GdCuGe (P63/mmc, no. 194) by PBEsol → lattice parameter along the a axis 4.190 Å, length of lattice vector c 7.468 Å
Ti3MoCo2 (P4/mmm, no. 123) by r2SCAN → lattice parameter along the a axis 3.042 Å, length of lattice vector c 8.975 Å, ρ_calc 7.147 g/cc, average distance from each atom to its closest neighbor 2.605 Å, Mo–neighbour distance averaged over the 8 closest atoms 2.656 Å
rhombohedral BaBiO3 (R-3), Mg substituting for Bi (site 1 of 2), 12.5% Mg by r2SCAN → lattice parameter along the a axis 6.096 Å, length of lattice vector c 14.84 Å, doped-site bond distance d_avg, averaged over the 6 nearest neighbours 2.173 Å, ΔV_atom/V_atom -3.949 %
Mg3Al2GeO8 (Cm) by r2SCAN → lattice parameter along the a axis 16.79 Å, unit cell dimension b 3.052 Å, length of lattice vector c 5.667 Å